compound & space group & functional & result \\
\hline
KCuCl$_{2}$F & I4/mcm & r²SCAN & nearest neighbours (Cu–F) 1.93 Å; nearest neighbours (Cu–Cl) 2.26 Å; nearest neighbours (K–Cl) 3.21 Å \\
La$_{3}$OsCl$_{3}$ & P2$_{1}$/m & r2SCAN+rVV10 & nearest neighbours (La–Os) 2.57 Å; nearest neighbours (La–Cl) 2.92 Å \\